monoclinic Ga1 In1 N8 Y6 (#12), [010] axis strained uniaxially by -0.8% | DFT-LDA | longest distance from In to its first shell of neighbours: 2.347 Å | mean transverse strain: 0.233 %
CrB-type NiB, [001] axis strained uniaxially by +0.75% | DFT (PBEsol) (remark: without LO-TO splitting) | top optical phonon: 774 cm⁻¹
tetragonal Co1 Fe2 Ni1 (#123), [100] axis strained uniaxially by -1.5% | DFT (PBEsol) | net moment: 1.8 μB per atom
Ruddlesden-Popper Sr2SnO4 (#139) | CHGNet 0.3.0 (machine-learned potential) | lowest optical phonon at the zone centre (negative if imaginary): 48.42 cm⁻¹
trigonal Se1 Te1 Ti1 (#156) | PBE+D3(BJ) | energy of formation: -0.9 eV per atom
cubic Mg4 O8 Pb1 Si1 (#216) | SCAN | volume: 11 Å³ per atom
tetragonal La2 Li1 Ni1 Sb4 (#115), (100) biaxial strain, ε = +2% | r2SCAN meta-GGA | density of states within about 0.2 eV of the Fermi level: 0.406 states/eV per atom | energy relative to the unstrained cell: 7.626 meV/atom | mean in-plane stress, positive in tension: 2.315 GPa
monoclinic C8 Nb1 Ta7 (#12) | PET-OMat-S (machine-learned potential) | lowest optical phonon at the zone centre (negative if imaginary): 80.59 cm⁻¹
orthorhombic Al1 Co2 Pt1 (#47), (100) biaxial strain, ε = -1.6% | EAM (force field) | volume: 13 Å³ per atom
Ba3BPO7 (P63mc), -1.5% uniaxial strain along [0001] | PET-OMAD-S (machine-learned potential) | volume: 16 Å³ per atom
Ti2N2O (Cc), -3.6% biaxial strain in the (001) plane | DFT (PBE) | longest distance from N to its first shell of neighbours: 2.292 Å | strain normal to the (001) plane: 3.146 %
orthorhombic B2 Co3 Pd1 (#42) | WC | net moment: 0.5 μB per atom
Pt | DFT (PBEsol) | density: 21.53 g/cm³ | mean distance to the nearest neighbour: 2.771 Å | lattice constant a: 3.919 Å | mean distance from the Pt site to its 12 nearest neighbours: 2.771 Å [experimental value: density = 21450 kg/m³ (cubic, 293 K), a = 3.9 Å (fcc, 298 K)]
SbAlP2 (Cm) | PW91 | theoretical band gap: 0.0 eV
monoclinic Mo1 S2 Se2 W1 (#6) | GFN1-xTB (tight binding) (remark: without LO-TO splitting) | top optical phonon: 421 cm⁻¹
monoclinic Al1 In1 N3 Y1 (#4) | DFT (PBEsol) (remark: doubtful) | hole mass (harmonic mean over directions): 1.905 m_e
hexagonal N1 Zr1 (#194), (0001) biaxial strain, ε_∥ = +3%, ε_⊥ = 0 | r2SCAN meta-GGA (remark: doubtful) | mean Fermi velocity: 4.547 10⁵ m/s
rhombohedral As1 Lu3 Se3 (#160) | PET-OMat-S (machine-learned potential) | elastic constant C44: 27.25 GPa | Poisson's ratio (Hill average): 0.275 | longitudinal speed of sound in a polycrystal: 3.226 km/s | transverse speed of sound in a polycrystal: 1.798 km/s | elastic Debye temperature: 206.4 K
tetragonal Au3 La1 (#123) | DFT (PBE) | elastic Debye temperature: 115.4 K
rhombohedral Al1 Ga1 Sb2 (#160) | vdW-DF-C09 | shear modulus (Hill average): 29.33 GPa | Young's modulus (Hill average): 74.23 GPa | elastic constant C11: 97.05 GPa | elastic constant C12: 33.19 GPa | elastic constant C13: 27.71 GPa
rhombohedral Al1 In1 O3 (#155) | DFT (PBEsol) | energy of formation: -2.3 eV per atom
tetragonal Co6 In1 N2 Sc1 (#123) | PET-OMat-S (machine-learned potential) | bulk modulus: 172 GPa
trigonal S7 Se1 W4 (#156) | HSE06@PBE | theoretical band gap: 1.3 eV
orthorhombic Ge2 Ni1 Ti1 (#31), [100] axis strained uniaxially by -0.75% | DFT (PBE) | theoretical band gap: 0.0 eV
orthorhombic F7 Mn1 Ti1 Tl1 (#63) | r2SCAN meta-GGA | largest spin moment on one atom: 4.620 μB
orthorhombic YBa2Cu3O7, (001) biaxial strain, ε = +0.5% | r2SCAN meta-GGA | longest distance from O to its first shell of neighbours: 1.965 Å | strain normal to the (001) plane: -0.395 %
tetragonal Fe2 Ni1 (#139) | WC | net moment: 1.9 μB per atom
Ge1 Se1, sheet | DFT (PBEsol) | lowest optical phonon at the zone centre (negative if imaginary): 72.00 cm⁻¹
Li2MgBi (P4/mmm) | r2SCAN meta-GGA | energy of formation: -0.4 eV per atom
Sr2MnSbO6 (I4/mmm) | r2SCAN meta-GGA | largest spin moment on one atom: 3.700 μB
AuGaTe2 (P-6m2) | r²SCAN+rVV10 | density of states within about 0.4 eV of the Fermi level: 0.462 states/eV per atom
cubic P2 Zn3 (#224), at 12 GPa | PBE+D3(BJ) | density of states within about 0.2 eV of the Fermi level: 0.107 states/eV per atom